## Mg substituting for Si at the (112)[1-10] symmetric tilt grain boundary in C11b WSi2, substituting for Si 2.8 Å from the boundary plane, one solute atom per 0.82 nm²
DFT (r2SCAN) results
remark: not checked against measurements
energy of the segregated solute minus that of the solute on a substitutional site in bulk WSi2: -0.30 eV

## Co-for-W substitution at the CSL interface of tetragonal WSi2(110) and TiN(111) (Ti-terminated), one solute atom per 0.71 nm², matched at 4:9 surface cells, rotated by 0.2°, TiN strained by 1.2% and 0.4%
RPBE results
remark: not checked against measurements; an idealized interface, with no sites tried inside the TiN
minimum segregation energy over all sites, relative to a substitutional site in bulk WSi2 (negative if bound): -1.94 eV